{"formula": "decomposition of adsorbed SiH₃N(CH₃)₂ to adsorbed N(CH₃)₂ and adsorbed SiH₃ on the Mo(111) surface", "xc": "harmonic transition-state theory on optB88-vdW//rev-vdW-DF2", "remark": "the same calculation in rev-vdW-DF2 missed its lab check on barriers; it probably has a faster way to split; no saddle was found on the path", "decadic logarithm of the forward rate coefficient in s⁻¹ at 200 °C": 8.7, "decadic logarithm of the forward rate coefficient in s⁻¹ at 300 °C": 9.5, "decadic logarithm of the forward rate coefficient in s⁻¹ at 400 °C": 10.0, "log10 of the backward rate constant in site⁻¹ s⁻¹ at 300 °C and unit coverages": -1.6, "log10 of the probability of reaction per surface impingement from the gas at 300 °C": 0.0}
{"formula": "reaction Al(CH3CH(CH2)CH3)(iPr-amd)* → Al(CH3CH(CH2)CH3)* + iPr-amd* on Al-terminated Ni2Al3(10-11)", "case": "iPr-amd: N,N'-diisopropylacetamidinate", "xc": "harmonic transition-state theory on r2SCAN+rVV10//rev-vdW-DF2", "remark": "the same calculation in rev-vdW-DF2 missed its lab check on barriers", "decadic logarithm of the forward rate coefficient in s⁻¹ at 200 °C": 0.1, "decadic logarithm of the forward rate coefficient in s⁻¹ at 300 °C": 2.6, "decadic logarithm of the forward rate coefficient in s⁻¹ at 400 °C": 4.3, "log10 of the backward rate constant in site⁻¹ s⁻¹ at 300 °C and unit coverages": -0.1}
{"formula": "surface reaction N₂O_ads → NO_ads + N_ads on Ru(0001) with 9.8 × 10¹⁴ cm⁻² of preadsorbed O", "case": "1.02 nm² cell", "xc": "harmonic transition-state theory on RPBE//rev-vdW-DF2", "remark": "the barrier may be too high, as the path starts above the reactants' lowest state", "decadic logarithm of the forward rate coefficient in s⁻¹ at 200 °C": 0.6, "decadic logarithm of the forward rate coefficient in s⁻¹ at 300 °C": 2.6, "decadic logarithm of the forward rate coefficient in s⁻¹ at 400 °C": 4.0, "log10 of the backward rate constant in site⁻¹ s⁻¹ at 300 °C and unit coverages": -2.4, "log₁₀ of the reaction probability per gas-surface collision at 300 °C, without blocking by the layer": -12.6}
{"formula": "dissociation step *Hf(HBr)NBr₃ → *HfNBr₃ + *HBr on the (100) facet of HfN terminated by both Hf and N", "xc": "harmonic transition-state theory on r2SCAN+rVV10//rev-vdW-DF2", "remark": "the same calculation in rev-vdW-DF2 missed its lab check on barriers; freeing the products takes more than this barrier; only an estimate, as no saddle converged; a reactant or product has no intact minimum", "decadic logarithm of the forward rate coefficient in s⁻¹ at 200 °C": 8.9, "decadic logarithm of the forward rate coefficient in s⁻¹ at 300 °C": 9.4, "decadic logarithm of the forward rate coefficient in s⁻¹ at 400 °C": 9.8}